When BaHf(PO<sub>4</sub>)<sub>2</sub> in No. 147 (at a temperature of 300 K) is calculated with DFT (r2SCAN), the lattice thermal conductivity (a) is 1.5 W/(m K), the lattice thermal conductivity (b) is 1.5 W/(m K) and the lattice thermal conductivity (c) is 1.1 W/(m K).
When Ta<sub>2</sub>Mo<sub>2</sub>C<sub>3</sub> in No. 12 is calculated with DFT (r2SCAN), the mean phonon frequency (Ta) is 147 cm-1, the mean phonon frequency (Mo) is 196 cm-1 and the mean phonon frequency (C) is 624 cm-1.
We ran DFT (r2SCAN) on BaAu<sub>2</sub>O<sub>4</sub> in No. 88 and found that its electron Frohlich coupling is 2.63, its electron polaron binding is 87 meV, its electron polaron mass is 4.2 m_e and its mean longitudinal polar phonon is 32 meV.
We ran r2SCAN+rVV10 and r2SCAN on CdZnTeSe in No. 24 and found that its largest shear thickness coupling k2 is 0.3 %, its largest clamped film e31f is 0.09 C/m² and its largest harvesting figure is 0.09 GPa.
When CaCl2-type CaBr2 in Pnnm is calculated with r2SCAN+rVV10 and r2SCAN, the strongest infrared line is 191 cm-1, the strongest infrared line's intensity is 193 km/mol, the total infrared intensity is 533 km/mol and the highest polar longitudinal frequency is 262 cm-1.
When BaGa<sub>2</sub>SiS<sub>6</sub> in No. 1 is calculated with DFT (r2SCAN) (remark: without LO-TO splitting), the top optical phonon is 539 cm-1.
We ran HSE06+SOC on GaSe<sub>2</sub> in No. 1 and found that its undoped conductivity over relaxation time (900 K) is 0.00070 ×10¹⁸ per Ω m s.
We ran DFT (r2SCAN) on ThRh<sub>2</sub> in No. 194 and found that its vibrational free energy (50 K) is 17 meV/atom, its vibrational free energy (100 K) is 10 meV/atom, its vibrational free energy (200 K) is -19 meV/atom, its vibrational free energy (298 K) is -61 meV/atom, its vibrational free energy (600 K) is -232 meV/atom and its vibrational free energy (1000 K) is -519 meV/atom.